DFT results

DFT-r2SCAN gives ZnAgPS4 (space group I-4) (T = 600 K) a κ_lat (a axis) of 0.87 W m-1 K-1, a κ_L along b of 0.87 W m-1 K-1 and a κ_ph ∥ c of 0.89 W m-1 K-1.
DFT-r2SCAN predicts that Sr3GeO5 (space group P-43m) (remark: signs depend on the cell's orientation) has a piezoelectric modulus e14 of 0.73 C/m2.